DFT results

Within DFT-HSE06, Fe2ILiO6 [R3, rhombohedral] (at the lattice parameters of LiNi2IO6) (remark: without LO-TO splitting) is found to have a top zone-centre optical mode of 737 cm^-1.
Within PET-OMAD-S (machine-learned potential), Ga4As3P [Cm] is found to have a polycrystalline P-wave velocity of 4.845 km s⁻¹, a vt (polycrystal) of 2.772 km s⁻¹ and an elastic Debye temperature θD of 327.1 K.